Computed values

rhombohedral TlRhS₂ in R3m, no. 160 by BEEF-vdW => bulk elastic modulus 62 GPa
orthorhombic PtZn₇Ag in Fmm2, no. 42 by MACE-MPA-0 (machine-learned potential) => bulk elastic modulus 89 GPa
LaGaN2 in P3121 by MACE-MPA-0 (machine-learned potential) => bulk elastic modulus 113 GPa
hexagonal Lu₃NiGa₂Zn₃ in P-62m, no. 189 by PET-OMat-S (machine-learned potential) => bulk elastic modulus 80 GPa
tetragonal Ba₂Ag₄InGe₃ in P-4m2, no. 115, in the Ba₂Ag₄InSn₃ lattice by PET-OMAD-S (machine-learned potential) => bulk elastic modulus 34 GPa
tetragonal Zr₂HgAl in P4/mmm, no. 123 by GGA-PBEsol => bulk elastic modulus 114 GPa
trigonal Ga₃Al₃P₄Sb₂ in P3m1, no. 156, in the Ga₃Al₃P₄As₂ lattice by r²SCAN => bulk elastic modulus 104 GPa
rhombohedral KB₂AsO₆ in R-3, no. 148 by SevenNet-0 (machine-learned potential) => bulk elastic modulus 60 GPa
Sc2Pt3Pd3 in Pmmm by SevenNet-l3i5 (machine-learned potential) => bulk elastic modulus 167 GPa
tetragonal FeIr₃ in I4/mmm, no. 139 by SevenNet-l3i5 (machine-learned potential) => bulk elastic modulus 309 GPa
orthorhombic Zn₂HgS₂Te in Imm2, no. 44 by GGA-PBEsol => bulk elastic modulus 61 GPa
trigonal In₄NAs₃ in P3m1, no. 156, in the In₄NP₃ lattice by r²SCAN => bulk elastic modulus 94 GPa
orthorhombic Ni₃Li in Pmm2, no. 25 by LDA => bulk elastic modulus 171 GPa
triclinic C₁₂H₁₆Cl₂AuN₄O₈ in P-1, no. 2 by rVV10 => bulk elastic modulus 18 GPa
tetragonal Pd₆Si in P4/mmm, no. 123, in the Au₆Si lattice by GGA-PBEsol => bulk elastic modulus 76 GPa
cubic SrPb₃Po₄ in Pm-3m, no. 221 by PET-MAD-S 1.6 (machine-learned potential) => bulk elastic modulus 37 GPa